r²SCAN gives PbAs2O4 (P21/c) a highest polar longitudinal frequency of 782 cm-1.
r²SCAN gives Ca₂WO₅ (C2) a vibrational free energy (50 K) of 66 meV/atom, a vibrational free energy (100 K) of 65 meV/atom, a vibrational free energy (200 K) of 55 meV/atom, a vibrational free energy (298 K) of 38 meV/atom, a vibrational free energy (600 K) of -51 meV/atom and a vibrational free energy (1000 K) of -224 meV/atom.
r²SCAN gives potassium periodate (I4₁/a) a strongest infrared line of 851 cm-1, a strongest infrared line's intensity of 583 km/mol, a total infrared intensity of 1512 km/mol and a highest polar longitudinal frequency of 884 cm-1.
HSE06 + SOC gives electrons in RbAu(SO4)2 (P-1) (remark: The electrons are so heavy that they may hop rather than move in bands, which the calculation assumes) a Seebeck coefficient at 300 K (doping 1e+18 per cm³) of -797 μV/K, a Seebeck coefficient at 300 K (doping 1e+19 per cm³) of -599 μV/K, a Seebeck coefficient at 300 K (doping 1e+20 per cm³) of -400 μV/K and a Seebeck coefficient at 300 K (doping 1e+21 per cm³) of -200 μV/K.